Simulation summary

crystal	symmetry	case	functional	remark	result
CrCu7	Fm-3m	-	optPBE-vdW	-	density of states within about 0.4 eV of the Fermi level 0.377 states/eV per atom; spin polarisation near the Fermi level -5.86 %; largest spin moment on one atom 3.387 μB
Sr2Ti2As2OF2	I4/mmm	Mn substituting for Ti, 25% Mn	MVS	-	density of states within about 0.4 eV of the Fermi level 0.247 states/eV per atom; spin polarisation near the Fermi level -18.74 %; net spin moment of the cell 4.59 μB; largest spin moment on one atom 3.988 μB
KRhSe2	R-3m	-	GGA-PBEsol	-	volume 22 Å³/atom
(11-20)-oriented Co5Cu surface	P-6m2, #187	t_film = 3.7 Å	r2SCAN meta-GGA	doubtful	spin polarisation near the Fermi level -73.19 %